Calculated properties

HSE06 ΔSCF on r²SCAN+rVV10 geometries gives a C atom (in C7H19HfN2O; bonded to 3 H and N; 3.1 Å above the adsorbate-free surface's top heavy atom) of the adsorbed product of the step O-Hf(NEtMe)3* + MeOH → O-Hf(NEtMe)2(OMe)* + HNEtMe (earlier: Hf(NEtMe)4 binds at O-H and loses NEtMe as HNEtMe) on OH-terminated α-cristobalite SiO2(101) bearing 4.9 single Si–OH groups per square nanometer (coverage 0.61 per nm²) (remark: not checked against measurements; the product may have lower forms) a core-level C 1s binding-energy shift (relative to C bonded to 3 H and N in gaseous Hf(NEtMe)4) of 0.36 eV.
DFT (r2SCAN) gives an O atom (bonded to 1 In, 1 Ga and 1 Zn at 1.80 to 2.12 Å) in amorphous InGaZnO4 of low density (5.24 g/cm³) (defect-free, quenched sample 5) (remark: such values missed their lab check; a learned potential made the glass) a quadrupole coupling C_Q of ¹⁷O of 5.57 MHz and a field-gradient asymmetry η of 0.65.
transition-state theory on optB88-vdW//r²SCAN+rVV10 predicts that the reaction Hf(OiPr)4 → C12H27HfO4* + H* (by C-H scission; Hf(OiPr)4 = tetraisopropoxohafnium) on pristine C54-TiSi2(001) (1.57 nm² cell, gas at 10 Pa) (remark: r2SCAN+rVV10 missed its lab check on sticking probabilities; includes a rearrangement of the surface; the slab has a lower form; with estimated vibrations) has a Arrhenius activation energy of the reaction from the adsorbed state (250 °C) of 0.96 eV and a log10 of the rate constant of the reaction from the adsorbed state in s⁻¹ (250 °C) of 2.8.
rev-vdW-DF2 predicts that a cluster of 2 copper atoms on the (100) face of silicon (2×1 reconstruction), with one NH2 and one H coadsorbed on every dimer and all NH2 lined up on one side of the row (lowest form found, unreacted with the surface) (remark: the same calculation in r2SCAN+rVV10 missed its lab check; an atom lies within the surface; may include a change of the surface itself; includes the cost of raising sunken adatoms to the surface; a much lower form may have been missed; rests on an intact structure that is metastable against reacting with the surface) has a binding energy per atom against isolated adatoms (positive if bound) of 0.52 eV and an energy to detach one atom as an isolated adatom of 1.04 eV.